With WC, we obtain for C1 N1 Ti1 W1 [P3] (remark: doubtful: it includes the strain energy of another functional's geometry) an enthalpy of formation of -0.64 eV/atom. Calculations on Br2 Cs1 I1 Pb1 [P4/mmm] with PBE yield an enthalpy of formation of -1.30 eV/atom. Calculations on Cl2 N2 Si1 Sr2 [C2/m] with r²SCAN+rVV10 yield an enthalpy of formation of -1.66 eV/atom. With revTPSS, we obtain for tetragonal TlInSe$_{2}$ (remark: doubtful: it includes the strain energy of another functional's geometry) an enthalpy of formation of -0.54 eV/atom. Calculations on VWSi4 [C2/m] with SCAN (remark: doubtful: it includes the strain energy of another functional's geometry) yield an enthalpy of formation of -0.33 eV/atom. With r²SCAN, we obtain for Bi1 Cs1 F4 [R$\bar{3}$m] an enthalpy of formation of -2.75 eV/atom. Calculations on Se4 Ta1 W1 [P$\bar{6}$m2] with LDA (remark: doubtful: it includes the strain energy of another functional's geometry) yield an enthalpy of formation of -0.70 eV/atom. Calculations on C5 Hf1 Si4 [P3m1] with LDA (remark: doubtful: it includes the strain energy of another functional's geometry) yield an enthalpy of formation of -0.14 eV/atom. With PBEsol, we obtain for N2 Ta1 W1 [P4/mmm] an enthalpy of formation of -0.49 eV/atom. Calculations on ordered Li$_{2}$MgSi$_{0.5}$Sn$_{0.5}$ [Cmm2] with WC (remark: doubtful: it includes the strain energy of another functional's geometry) yield an enthalpy of formation of -0.32 eV/atom. With MACE-MPA-0 (machine-learned potential), we obtain for O8 Si3 Ti1 [C2] an enthalpy of formation of -3.00 eV/atom. With MACE-MPA-0 (machine-learned potential), we obtain for KBiO2 [R-3m] an enthalpy of formation of -1.47 eV/atom.